{"formula": "Y4BiTe3", "sg": "I4/mmm", "case": "(100) surface, 12.2 Å film", "xc": "hybrid DFT (HSE06)", "remark": "doubtful: it includes the strain energy of another functional's geometry", "surface energy per unit area [J/m²]": 0.36}